At the ωB97X-D3(BJ) level, gaseous FeBr2⁻ (quartet, anion of: iron dibromide) shows a vibrational zero-point energy of 0.041 eV.
According to RPBE, a lone molybdenum adatom on a pseudomorphic Ir monolayer film on Rh(111) (remark: not checked against measurements; the added element's arrangement is assumed) has an E$_d$ (hopping, easiest direction) of 0.520 eV.
According to r2SCAN with HSE06 band edges, Ir on Si's site in GeSi3 (space group P-4m2) (an ordered alloy, on the 1c site with 4 Si neighbours at a mean 2.36 Å) (remark: this method missed its lab check on levels) has a ZPL (h⁺ capture at q = 0) of 0.52 eV.
According to HSE06 on r2SCAN geometries, an O atom (bonded to 2 In and 1 Ga at 1.82 to 2.29 Å) in a-InGaZnO (In:Ga:Zn = 2:1:3) (pristine structure from quench run 2) (remark: such values missed their lab check; a learned potential made the glass) has a ¹⁷O C_Q of 5.28 MHz.
At the hybrid DFT (HSE06) level, V_O defect in the interface region of a-HfO$_2$ on a-In$_2$O$_3$ (0.3 Å into the amorphous In2O3 from interface 2, total charge +1, reaction: H in the O vacancy → the vacancy + H on a nearby anion) (remark: one path at one site in one model; the products have a lower arrangement; not checked against measurements) shows an activation energy of the reverse reaction of 0.79 eV and a reaction energy (negative = exothermic) of 0.63 eV.
According to r2SCAN+rVV10, the reaction [C4H10O3P]* + Mo(PhEt)2 → [C4H10O3P]Mo(PhEt)* + PhEt (Mo(PhEt)2 = bis(ethylbenzene)molybdenum) at a full inhibitor layer of butylphosphonic acid (bound by BuPO3H2 + OH* → PC4H10O3* + H2O; 5.4 per nm²), less one molecule per cell, on amorphous Al$_2$O$_3$ surface with an OH density of 7.2 nm⁻² (surface cell area 1.11 nm²) (remark: not checked against measurements; one patch of a glass that a learned potential made; the reference layer relaxed to a lower form; the separated products may be too high; the slab has a lower form) has a reaction energy between isolated reactants and isolated products of 2.14 eV.
According to r2SCAN-D4//ωB97X-D3(BJ), the formation of ZnCl$_2$⁺, ZnCl$_2$ and 2 outgoing electrons by electron impact on gas-phase [ZnCl$_2$]2 (remark: not checked against measurements) has an E$_{th}$ (thermochemical, 0 K) of 12.20 eV.
At the PW6B95-D3(BJ)//ωB97X-D3(BJ) level, the gas-phase formation of Sc(NH$_2$NH)Br$_2$ and HBr from ScBr$_3$ and N$_2$H$_4$ by protonolysis (remark: the same calculation in ωB97M-V missed its lab check on transition metals' reaction enthalpies) shows a 298 K reaction enthalpy of 20.5 kJ/mol.
At the DFT (LDA) level, Hf-substituted perovskite SrTiO$_3$ (1 Hf on Ti sites per 4 formula units) ((110)-oriented film under -2% epitaxial strain, P1 symmetry, pseudocubic axes a ≤ b, monodomain at 0 K and fixed strain) (remark: the same calculation in r2SCAN+rVV10 missed its lab check; for one orientation of the dopants; seems to include a switch that may be irreversible; the cell is polar, so this may be a frozen ferroelectric's response; omits the quantum motion that keeps real SrTiO3 non-polar) shows an out-of-plane dielectric constant between fields of ±1 MV/cm of 184, a change in out-of-plane polarization from 0 to 1 MV/cm, for the stiffer sign of the field of 6.63 μC/cm² and an out-of-plane energy storage density at 1 MV/cm (stiffer polarity) of 3.02 J/cm³.
According to hybrid DFT (HSE06), As on N's site in wurtzite AlN (space group P63mc) (charge +2, spin 1, about Cs symmetry, nucleus: N with 4 Al at 1.85 to 1.91 Å, 3.13 Å from the atom with the most spin, mean of 2 alike) has a ¹⁴N isotropic hyperfine coupling constant of 4.17 MHz, a nitrogen-14 anisotropic hyperfine parameter (A∥ − a)/2 of 2.73 MHz, a ¹⁴N NQCC of -0.47 MHz, a η$_{EFG}$ of 0.66, a net unpaired spin inside the atomic Voronoi polyhedron of 0.098 electrons and a spin-up minus spin-down s occupation in the atom's PAW sphere of 0.004 electrons.
According to ωB97M-V//ωB97X-D3(BJ), dissociative electron ionisation of an isolated ScCl$_3$(AsH$_3$) molecule into ScCl$_2$(AsH$_3$)⁺, atomic chlorine and 2 outgoing electrons (remark: not checked against measurements) has an E$_{th}$ (thermochemical, 0 K) of 11.56 eV.
According to LAK, BaNi$_2$Ge$_2$ (space group I4/mmm, #139) (relaxed using the r2SCAN functional) has an average Fermi velocity of 5.91 ×10⁵ m/s.